First-principles data

* Si-I, nearest-neighbor B_Si–Ni_i pair, charge 0, spin 1/2, about Cs symmetry, nucleus: Si with 4 Si at 2.35 to 2.37 Å, 4.68 Å from the atom with the most spin: HSE06 (remark: the isotropic part lacks core polarization) isotropic hyperfine interaction with the ²⁹Si nucleus -12.4 MHz, ²⁹Si dipolar hyperfine coupling T (A∥ = a_iso + 2T) -2.13 MHz
* 4H-SiC, nearest-neighbor Sc_Si–V_C pair, 4H polytype, charge -2, spin 1/2, on the hexagonal site of C and the quasi-cubic site of Si, about Cs symmetry, nucleus: Si with 4 C at 1.88 to 1.89 Å, 5.15 Å from the atom with the most spin, mean of 2 alike: DD-PBE0 on HSE06 geometries (remark: the isotropic part lacks core polarization) isotropic hyperfine interaction with the ²⁹Si nucleus -33.5 MHz, ²⁹Si dipolar hyperfine coupling T (A∥ = a_iso + 2T) -3.37 MHz